With r²SCAN+rVV10, we obtain for RhMnNi2Se8 in C2/m (remark: not the ground state) an electronic density of states near the Fermi level (within about 0.4 eV) of 0.358 states/eV per atom, a spin polarization near EF of 7.77 % and a highest spin moment of any atom of 3.306 μ_B. Calculations on SnV2S6 in C2/m (no spin) with OFR2 (remark: doubtful: the average over energy may be far from the value at the Fermi level itself, and can even change the other way) yield an electronic density of states near the Fermi level (within about 0.4 eV) of 0.572 states/eV per atom. Calculations on Pt2Al in Pmma (-2% biaxial strain in the (100) plane) with PBEsol yield an electronic density of states near the Fermi level (within about 0.4 eV) of 0.239 states/eV per atom, a strain energy per atom of 14.93 meV atom⁻¹ and a direction-averaged in-plane stress σip (positive for tension) of -8.344 GPa. With GFN1-xTB (tight binding), we obtain for NbSeS in P3̄m1 (P3̄m1 atomic arrangement with 25% mixed pairs) an electronic density of states near the Fermi level (within about 0.4 eV) of 0.990 states/eV per atom. With r²SCAN+D3(BJ), we obtain for Nb₂Mo₃Se₁₀ in Cm ((001)-plane biaxial strain: -3.6%) an electronic density of states near the Fermi level (within about 0.4 eV) of 0.278 states/eV per atom, a strain energy per atom of 23.23 meV atom⁻¹ and a direction-averaged in-plane stress σip (positive for tension) of -5.433 GPa. Calculations on Y₄Co₂Sn₅ in C2/m with HSE06 yield an electronic density of states near the Fermi level (within about 0.4 eV) of 0.429 states/eV per atom. Calculations on HfSn₃S₄Se₂Te₂ in Cm with rev-vdW-DF2 yield an electronic density of states near the Fermi level (within about 0.4 eV) of 0.285 states/eV per atom. Calculations on MnAuZn₆ in P4/mmm (opposite spins on successive (110) layers) with r2SCAN yield an electronic density of states near the Fermi level (within about 0.4 eV) of 0.281 states/eV per atom and a highest spin moment of any atom of 3.516 μ_B. With LDA, we obtain for güggenite (MgCu₂O₃) an electronic density of states near the Fermi level (within about 0.4 eV) of 0.361 states/eV per atom. Calculations on C14H10N4Se4 in P-1 (at 1 GPa) with r²SCAN+D3(BJ) yield an electronic density of states near the Fermi level (within about 0.4 eV) of 0.120 states/eV per atom. Calculations on Au8InSn2 in C2/m with LDA yield an electronic density of states near the Fermi level (within about 0.4 eV) of 0.327 states/eV per atom. Calculations on ScAu₄As₂ in P4₂/mnm (lattice fixed to that of ScCu₄As₂) with optPBE-vdW yield an electronic density of states near the Fermi level (within about 0.4 eV) of 0.318 states/eV per atom.